{"compound": "tetragonal Au2AgZn", "space_group": "P4/mmm", "method": "PBEsol", "E_form [eV atom⁻¹]": -0.15}